Computed values

Within r2SCAN, tetragonal Ni3Pt4Cr [I4/mmm, No. 139] (uniaxial strain ∥ [001]: -3.6%) (remark: doubtful) is found to have a M_orb for the most magnetic atomic species of 0.015 μ_B, a strain-induced change in total energy of 10.55 meV/atom and an applied uniaxial stress (σ > 0 for tension) of -6.623 GPa. Within rVV10, tetragonal CoMn2Ge [P4/mmm, No. 123] (ε_biax = +3% in the (001) plane) is found to have a M_orb for the most magnetic atomic species of 0.017 μ_B, a strain-induced change in total energy of 16.78 meV/atom and a direction-averaged in-plane stress σip (positive for tension) of 6.639 GPa.